DFT results

lithium orthotitanate (Li4TiO4) [Cmcm, no. 63] was studied in r²SCAN, where its max. principal κL (300 K, BTE, r2SCAN) equals 12.10 W/(m K).
the potassium lanthanum telluride KLaTe2 [R-3m, no. 166] was studied in r2SCAN+rVV10, where its max. principal κL (300 K, BTE, r2SCAN) equals 3.58 W/(m K).
the zinc indium telluride Zn3In2Te6 [C2, no. 5] (temperature: 300) was studied in r2SCAN+rVV10, where its max. principal κL (300 K, BTE, r2SCAN) equals 4.00 W/(m K), its mean κ_lat at 300 K with no phonon–isotope scattering (r2SCAN phonon BTE) equals 3.81 W/(m K), its four-phonon scattering fraction for heat-carrying modes at 300 K from the Boltzmann transport equation with r2SCAN equals 10.9 %, its mean free path above which phonons carry half of the heat at 300 K (Boltzmann transport, r²SCAN) equals 87.3 nm, its phononic thermal conductivity κph parallel to the crystallographic a axis at 300 K from the BTE at the r2SCAN level equals 3.90 W/(m K) and its b-axis lattice thermal conductivity at 300 K from the Boltzmann transport equation with r2SCAN equals 3.58 W/(m K).
ordered Mg0.5Cd0.5Se [Pna21, no. 33] (temperature: 300) was studied in r2SCAN+rVV10, where its max. principal κL (300 K, BTE, r2SCAN) equals 4.73 W/(m K), its mean κ_lat at 300 K with no phonon–isotope scattering (r2SCAN phonon BTE) equals 4.34 W/(m K), its four-phonon scattering fraction for heat-carrying modes at 300 K from the Boltzmann transport equation with r2SCAN equals 17.6 %, its mean free path above which phonons carry half of the heat at 300 K (Boltzmann transport, r²SCAN) equals 112.9 nm, its phononic thermal conductivity κph parallel to the crystallographic a axis at 300 K from the BTE at the r2SCAN level equals 3.91 W/(m K) and its b-axis lattice thermal conductivity at 300 K from the Boltzmann transport equation with r2SCAN equals 4.12 W/(m K).
Within r2SCAN+rVV10, the zinc beryllium telluride Zn3BeTe4 [I-42m, no. 121] (temperature: 300) is found to have a max. principal κL (300 K, BTE, r2SCAN) of 16.10 W/(m K), a mean κ_lat at 300 K with no phonon–isotope scattering (r2SCAN phonon BTE) of 16.44 W/(m K), a four-phonon scattering fraction for heat-carrying modes at 300 K from the Boltzmann transport equation with r2SCAN of 14.6 %, a mean free path above which phonons carry half of the heat at 300 K (Boltzmann transport, r²SCAN) of 341.9 nm, a phononic thermal conductivity κph parallel to the crystallographic a axis at 300 K from the BTE at the r2SCAN level of 16.10 W/(m K) and a b-axis lattice thermal conductivity at 300 K from the Boltzmann transport equation with r2SCAN of 16.10 W/(m K).
Within r²SCAN, ZrGe2O6 [P-31m] (temperature: 300, grain: 1) is found to have a max. principal κL (300 K, BTE, r2SCAN) of 17.74 W/(m K), a mean κ_lat at 300 K with no phonon–isotope scattering (r2SCAN phonon BTE) of 17.55 W/(m K), a four-phonon scattering fraction for heat-carrying modes at 300 K from the Boltzmann transport equation with r2SCAN of 2.4 %, a mean free path above which phonons carry half of the heat at 300 K (Boltzmann transport, r²SCAN) of 53.9 nm, a phononic thermal conductivity κph parallel to the crystallographic a axis at 300 K from the BTE at the r2SCAN level of 17.74 W/(m K) and a b-axis lattice thermal conductivity at 300 K from the Boltzmann transport equation with r2SCAN of 17.74 W/(m K).
Within r²SCAN, the beryllium gallium aluminum telluride BeGaAlTe4 [I-4, no. 82] is found to have a max. principal κL (300 K, BTE, r2SCAN) of 8.75 W/(m K).
Within r²SCAN, the gallium aluminum nitride GaAl2N3 [Cmc21, no. 36] (temperature: 300) is found to have a max. principal κL (300 K, BTE, r2SCAN) of 113.34 W/(m K), a mean κ_lat at 300 K with no phonon–isotope scattering (r2SCAN phonon BTE) of 113.81 W/(m K), a four-phonon scattering fraction for heat-carrying modes at 300 K from the Boltzmann transport equation with r2SCAN of 1.7 %, a mean free path above which phonons carry half of the heat at 300 K (Boltzmann transport, r²SCAN) of 642.7 nm, a phononic thermal conductivity κph parallel to the crystallographic a axis at 300 K from the BTE at the r2SCAN level of 106.16 W/(m K) and a b-axis lattice thermal conductivity at 300 K from the Boltzmann transport equation with r2SCAN of 109.96 W/(m K).
the lanthanum gallium selenide LaGaSe2 [Pm, no. 6] was studied in r²SCAN, where its max. principal κL (300 K, BTE, r2SCAN) equals 3.59 W/(m K).
Within r²SCAN, In8SbAs7 [F-43m] (temperature: 300, grain: 2) (remark: without scattering by electrons) is found to have a max. principal κL (300 K, BTE, r2SCAN) of 16.34 W/(m K), a mean κ_lat at 300 K with no phonon–isotope scattering (r2SCAN phonon BTE) of 16.38 W/(m K), a phononic thermal conductivity κph parallel to the crystallographic a axis at 300 K from the BTE at the r2SCAN level of 16.34 W/(m K), a b-axis lattice thermal conductivity at 300 K from the Boltzmann transport equation with r2SCAN of 16.34 W/(m K) and a κL along c at 300 K (r2SCAN-BTE) of 16.34 W/(m K).
Within r²SCAN, GeTe2 [I-42d] is found to have a max. principal κL (300 K, BTE, r2SCAN) of 1.90 W/(m K).
strontium gallate (SrGa2O4) [P63, no. 173] was studied in r²SCAN, where its max. principal κL (300 K, BTE, r2SCAN) equals 1.12 W/(m K).
AlGe2Sb [I-42d, no. 122] was studied in r2SCAN+rVV10, where its max. principal κL (300 K, BTE, r2SCAN) equals 20.11 W/(m K).
Within r²SCAN, the cesium cadmium telluride Cs2CdTe2 [Ibam, no. 72] is found to have a max. principal κL (300 K, BTE, r2SCAN) of 0.80 W/(m K).
Within r2SCAN+rVV10, Mo2TeSe3 [Pbcm] (temperature: 300) is found to have a max. principal κL (300 K, BTE, r2SCAN) of 32.76 W/(m K), a mean κ_lat at 300 K with no phonon–isotope scattering (r2SCAN phonon BTE) of 22.76 W/(m K), a four-phonon scattering fraction for heat-carrying modes at 300 K from the Boltzmann transport equation with r2SCAN of 1.6 %, a mean free path above which phonons carry half of the heat at 300 K (Boltzmann transport, r²SCAN) of 175.3 nm, a phononic thermal conductivity κph parallel to the crystallographic a axis at 300 K from the BTE at the r2SCAN level of 32.76 W/(m K) and a b-axis lattice thermal conductivity at 300 K from the Boltzmann transport equation with r2SCAN of 2.05 W/(m K).
Al8SbAs7 [F-43m] was studied in r²SCAN, where its max. principal κL (300 K, BTE, r2SCAN) equals 56.69 W/(m K).
ordered GaSb0.125As0.875 [F-43m, no. 216] was studied in r²SCAN, where its max. principal κL (300 K, BTE, r2SCAN) equals 28.13 W/(m K) and its relative increase in r²SCAN κ_lat at T = 300 K on removing phonon-isotope scattering equals 2.26 %.
Within r²SCAN, Li2CdSiTe4 [I-42m] is found to have a max. principal κL (300 K, BTE, r2SCAN) of 4.09 W/(m K) and a relative increase in r²SCAN κ_lat at T = 300 K on removing phonon-isotope scattering of 2.2 %.
Mg3HgTe4 [P-43m] was studied in r²SCAN, where its max. principal κL (300 K, BTE, r2SCAN) equals 2.50 W/(m K).
Cu2CdGeTe3S [Cm] was studied in r²SCAN, where its max. principal κL (300 K, BTE, r2SCAN) equals 4.23 W/(m K) and its relative increase in r²SCAN κ_lat at T = 300 K on removing phonon-isotope scattering equals 1.1 %.
Zn2GaO2N [Cmc21] was studied in r²SCAN, where its max. principal κL (300 K, BTE, r2SCAN) equals 39.97 W/(m K).
Within r2SCAN+rVV10, In2CuAsTe2 [I-4m2, no. 119] is found to have a max. principal κL (300 K, BTE, r2SCAN) of 9.74 W/(m K).
the sodium gallium phosphide NaGaP [C2/m, no. 12] was studied in r²SCAN, where its max. principal κL (300 K, BTE, r2SCAN) equals 7.24 W/(m K) and its relative increase in r²SCAN κ_lat at T = 300 K on removing phonon-isotope scattering equals 0.4 %.
Within r²SCAN, the hafnium tin oxide Hf3SnO8 [P-1, no. 2] (temperature: 300) is found to have a max. principal κL (300 K, BTE, r2SCAN) of 6.68 W/(m K), a mean κ_lat at 300 K with no phonon–isotope scattering (r2SCAN phonon BTE) of 6.15 W/(m K), a four-phonon scattering fraction for heat-carrying modes at 300 K from the Boltzmann transport equation with r2SCAN of 7.0 %, a mean free path above which phonons carry half of the heat at 300 K (Boltzmann transport, r²SCAN) of 35.1 nm, a phononic thermal conductivity κph parallel to the crystallographic a axis at 300 K from the BTE at the r2SCAN level of 5.71 W/(m K) and a b-axis lattice thermal conductivity at 300 K from the Boltzmann transport equation with r2SCAN of 5.64 W/(m K).